Calculated properties

With HSE06 on r2SCAN geometries, we obtain for an O atom (bonded to 2 In and 2 Zn; 2.77 Å from the defect) at an O vacancy (charge +2; the missing O was bonded to 2 In and 2 Zn; nearest metals In at 2.1 Å, Zn at 2.6 Å, Zn at 2.6 Å, In at 2.7 Å and Zn at 3.2 Å) in a-In-Zn-O (cation ratio In:Zn = 1:3) (remark: such values missed their lab check; a learned potential made the glass; includes a lasting rearrangement of the glass) a ¹⁷O quadrupolar coupling constant C_Q of 3.80 MHz.

With r2SCAN+rVV10, we obtain for a surface Mo atom (bonded to 10 Mo, and to Cl of the adsorbate; level with the adsorbate-free surface's top heavy atom; one of 8 alike) beside the adsorbed product of the step MoCl3* → MoCl2* + Cl* (earlier: MoCl5 dissociates at its bond to Cl, then the fragment gives Cl to the face) on bare Mo(110) (coverage 0.89 per nm²) (remark: the product may have lower forms) a minimum bond distance r$_{min}$(Mo–Mo) of 2.65 Å, a largest bonded Mo–Mo distance of 3.15 Å and a length of the Mo-Cl bond to the adsorbed species of 2.58 Å.

Calculations on an In atom (with a share of the trapped electrons; neighbours O at 2.14, 2.22 and 2.27 Å; nearest metal Zn at 2.80 Å; 3.99 Å from the defect) at interstitial H (charge -1; as a hydroxyl; nearest metals Ga at 2.3 Å, Zn at 2.6 Å, Ga at 2.7 Å, Ga at 3.0 Å and In at 3.6 Å) in low-density amorphous InGaZnO$_{4}$ (5.24 g/cm³) with r2SCAN (remark: such values missed their lab check, which had only other elements; a learned potential made the glass; metals trap two of the electrons, and in HSE06 such forms are almost never as stable as charge +1) yield a quadrupole coupling constant C_Q of ¹¹⁵In of 402 MHz and an electric field gradient asymmetry parameter of 0.66.

Calculations on the gas-phase reaction In(dmap) + H2O → In(OH) + Hdmap (dmap: 1-dimethylamino-2-propoxo) with transition-state theory on CCSD(T)//PBE0-D3(BJ) (remark: not checked against measurements; the saddle lies below the separated products; the reactants first form a complex; the barrier from the reactants' complex may be much higher) yield a log10(k′/s⁻¹), with k′ the pseudo-first-order rate constant at 100 Pa co-reactant and 200 °C of 3.6, a log10(k′/s⁻¹), with k′ the pseudo-first-order rate constant at 100 Pa co-reactant and 300 °C of 4.3 and a log10(k′/s⁻¹), with k′ the pseudo-first-order rate constant at 100 Pa co-reactant and 400 °C of 4.5.

With RPBE on r2SCAN+rVV10 geometries, we obtain for one Zr atom on a substrate-free 1H-WS$_{2}$ single layer with an isolated S vacancy in the upper atomic plane of S (remark: the same calculation in r2SCAN+rVV10 missed its lab check) a binding energy at the most stable site, relative to the free atom (positive = bound) of 5.54 eV, a saddle-point energy for permeation relative to the free atom of 1.63 eV, an energy relative to an adatom on the pristine sheet at its deepest site of -3.79 eV and a ΔE$_{TS}$ for passing through the sheet (ref. adatom on pristine sheet) of 3.39 eV.

With DD-r2SCAN, we obtain for Ru on Ga's site in wurtzite GaN in P63mc (net spin 1 μB at charge 0 and 2 μB at charge -1, in a metastable form at charge -1) (remark: a lower electronic state was found; such values missed their lab check) a structural relaxation energy of the q = 0 state from the atomic positions of the q = -1 state of 0.66 eV, a S$_{HR}$ in charge state 0, from the geometry of charge state -1 of 16, an effective mode energy in charge state 0, one-dimensional 0/-1 configuration coordinate of 35 meV, a structural relaxation energy of the q = -1 state from the atomic positions of the q = 0 state of 0.64 eV, a S$_{HR}$ in charge state -1, from the geometry of charge state 0 of 16 and an effective mode energy in charge state -1, one-dimensional 0/-1 configuration coordinate of 34 meV.

With rev-vdW-DF2, we obtain for atomic hydrogen incorporated interstitially just below the Al-terminated (110) facet of Al$_{3}$Ta (H adlayer at 10.0 at./nm² (7 at./cell), most weakly held atom buried at its energetically preferred site 2.15–5 Å down, rest of the layer still on the surface) (remark: this method missed its lab check on pure metals) an E − E(H on surface) of 0.72 eV.

With transition-state theory on ωB97M(2)//PBE0-D3(BJ), we obtain for the gas-phase reaction RhHI2 → RhI + HI (remark: not checked against measurements; the saddle lies below the separated products; a ground state's spin is unsure; spin-orbit coupling is treated only roughly; the program warned about an electronic state; the products need a change of spin) a lg(k∞/s⁻¹) at T = 200 °C of -2.6, a lg(k∞/s⁻¹) at T = 300 °C of 0.7 and a lg(k∞/s⁻¹) at T = 400 °C of 3.0.

Calculations on antipolar orthorhombic (Pbca) Hf$_{0.5}$Zr$_{0.5}$O$_{2}$ doped with 6.25 cat.% Sc, charge-compensated by oxygen vacancies on 1.56% of the O sites (coherent with the (001) plane of the polar phase at 0% biaxial strain, in its own most stable orientation, one SQS supercell (Hf$_{15}$Zr$_{15}$Sc$_{2}$O$_{63}$)) with HSE06 on r2SCAN+rVV10 geometries (remark: not checked against measurements) yield a ΔE$_{HOMO}$ relative to the polar Pca2_1 film, aligned at the anions of -0.11 eV and a conduction-band-minimum shift from the polar Pca21 film's value, anion-aligned of -0.01 eV.

Calculations on the reaction F* + BuSH → SBu* + HF (BuSH = butanethiol) on amorphous SiO2 with 4.1 F per nm² (1.45 nm² cell) with HSE06-D3(BJ)//r2SCAN+rVV10 (remark: not checked against measurements; one patch of a glass that a learned potential made; the slab has a lower form) yield a ΔE$_{rxn}$ (separated reactants → adsorbed products) of 0.15 eV, an overall reaction energy, separated reactants to separated products of 0.42 eV and an E$_{des}$ of the gaseous product of 0.27 eV.

Calculations on an isolated Pd⁰–Cd⁰ atom pair (different orbitals for different spins, lowest state found) with scalar-relativistic r2SCAN (remark: spin-contaminated, so the true ground state's may differ) yield a number of excess majority-spin electrons at a distance of 0.35 Å of 4 and a number of excess majority-spin electrons at a distance of 1.1 Å of 2.

Calculations on the gas-phase reaction [Sn(NEtMe)2]2 → 2 Sn(NEtMe)2 with a collision-limit estimate on r2SCAN-D4//PBE0-D3(BJ) (remark: not checked against measurements) yield an upper bound on log10(k∞/s⁻¹) at 200 °C of 7.3, an upper bound on log10(k∞/s⁻¹) at 300 °C of 9.5 and an upper bound on log10(k∞/s⁻¹) at 400 °C of 11.0.